Computed values

| formula | case | functional | remark | result |
|---|---|---|---|---|
| (111) BaTiO3/BaSnO3 perovskite SL | 1 and 1 cation planes in turn, stress-free, space group Fm-3m, pseudocubic axes a ≤ b ≤ c, single domain at 0 K and fixed strain | r2SCAN+rVV10 with PBEsol's Born charges and ε∞ | this method missed its lab check | directionally averaged static relative permittivity ε_r 29.0; static k value (out of plane) 29.0; total (electronic + ionic) dielectric constant along a 29.0; static relative permittivity along the b axis 29.0; c-axis static κ 29.0 |
| In-substituted perovskite BaTiO3 (1 In_Ti + 1 H_i per 8 f.u.) | lowest arrangement found, stress-free, space group P1, pseudocubic axes a ≤ b ≤ c, single domain at 0 K and fixed strain | GGA-PBEsol | the same calculation in r2SCAN+rVV10 missed its lab check; functionals disagree over twofold along one direction; the cell is polar, so this may be a frozen ferroelectric's response | directionally averaged static relative permittivity ε_r 44.6; total (electronic + ionic) dielectric constant along a 65.1; static relative permittivity along the b axis 41.9; c-axis static κ 26.8 |